Task: estimate the DD-RSH-CAM result for the Nb_Ti defect in rhombohedral barium titanium oxide in R3m (remark: this method missed its lab check on levels).
Answer: zero-phonon line (ZPL) for hole capture at q = 0 3.76 eV, Franck–Condon relaxation energy on hole trapping by the 0 charge state 1.11 eV, mean phonon energy Eph for capture of a hole by the 0 charge state 79 meV, Huang–Rhys factor S (lower bound, hole capture, q = 0) 14.0, classical energy barrier for hole capture by multiphonon emission at charge 0 1.59 eV and photoluminescence peak energy for radiative recombination of a valence-band hole with the defect in charge state 0 2.65 eV

Q: What does r2SCAN+rVV10 with HSE06 band edges give for Cl on S's site in stibnite Sb2S3 in Pnma (on the 4c site with 3 Sb neighbours at a mean 2.75 Å) (remark: this method missed its lab check on levels)?
A: The zero-phonon line (ZPL) for hole capture at q = -1 is 1.11 eV, the Franck–Condon relaxation energy on hole trapping by the -1 charge state is 0.71 eV and the classical energy barrier for hole capture by multiphonon emission at charge -1 is 0.06 eV.

Task: estimate the r2SCAN with HSE06 band edges result for vanadium incorporated on the aluminum sublattice in Al3 N4 Y1 in Cm (atomically ordered alloy, substitution at the 2a Wyckoff site, 4 neighbouring N atoms, average site–N distance 1.95 Å) (remark: this method missed its lab check on levels).
Answer: ZPL position for electron capture by a center of charge +2 2.08 eV, dFC (electron capture, initial charge state +2) 0.66 eV, ⟨ħω⟩ (e⁻ capture, initial q = +2) 88 meV, lower limit of the Huang-Rhys parameter for electron capture at q = +2 7.5, classical electron capture barrier ΔEb (initial charge +2) 0.77 eV and free-to-bound emission linewidth at 300 K (electron capture in charge state +2) 0.58 eV

Task: estimate the DD-RSH-CAM result for the Sr_Mo defect in 3R-molybdenum(IV) sulfide.
Answer: ZPL position for electron capture by a center of charge -1 0.67 eV, dFC (electron capture, initial charge state -1) 0.05 eV, luminescence peak if a centre of charge -1 captures an electron radiatively 0.61 eV and free-to-bound emission linewidth at 300 K (electron capture in charge state -1) 0.13 eV

Q: What does DD-RSH-CAM give for the Ir_Ge defect in tetragonal germanium oxide?
A: The ZPL position for electron capture by a center of charge +1 is 3.06 eV, the dFC (electron capture, initial charge state +1) is 0.81 eV, the ⟨ħω⟩ (e⁻ capture, initial q = +1) is 93 meV, the lower limit of the Huang-Rhys parameter for electron capture at q = +1 is 8.7, the classical electron capture barrier ΔEb (initial charge +1) is 1.55 eV and the luminescence peak if a centre of charge +1 captures an electron radiatively is 2.25 eV.

Q: What does DFT-HSE06 give for vanadium incorporated on the cadmium sublattice in zinc-blende cadmium(II) sulfide in F4̄3m (remark: this method missed its lab check on levels)?
A: The zero-phonon line (ZPL) for hole capture at q = 0 is 1.77 eV, the Franck–Condon relaxation energy on hole trapping by the 0 charge state is 0.54 eV, the mean phonon energy Eph for capture of a hole by the 0 charge state is 33 meV, the Huang–Rhys factor S (lower bound, hole capture, q = 0) is 16.1, the classical energy barrier for hole capture by multiphonon emission at charge 0 is 0.71 eV and the photoluminescence peak energy for radiative recombination of a valence-band hole with the defect in charge state 0 is 1.24 eV.

Q: What does r2SCAN with HSE06 band edges give for the I_P defect in Al3 In1 P4 in P4̄3m (atomically ordered alloy)?
A: The zero-phonon line (ZPL) for hole capture at q = 0 is 1.92 eV, the Franck–Condon relaxation energy on hole trapping by the 0 charge state is 0.24 eV, the mean phonon energy Eph for capture of a hole by the 0 charge state is 29 meV, the classical energy barrier for hole capture by multiphonon emission at charge 0 is 2.90 eV and the emission FWHM at 300 K for hole capture in charge state 0 is 0.28 eV.

Q: What does DFT-HSE06 give for the As_O defect in trigonal yttrium oxide fluoride (remark: a charge may not be stable; not checked against measurements)?
A: The zero-phonon line (ZPL) for hole capture at q = -1 is 3.38 eV, the Franck–Condon relaxation energy on hole trapping by the -1 charge state is 0.98 eV, the mean phonon energy Eph for capture of a hole by the -1 charge state is 51 meV, the Huang–Rhys factor S (lower bound, hole capture, q = -1) is 19.2, the classical energy barrier for hole capture by multiphonon emission at charge -1 is 1.47 eV and the photoluminescence peak energy for radiative recombination of a valence-band hole with the defect in charge state -1 is 2.40 eV.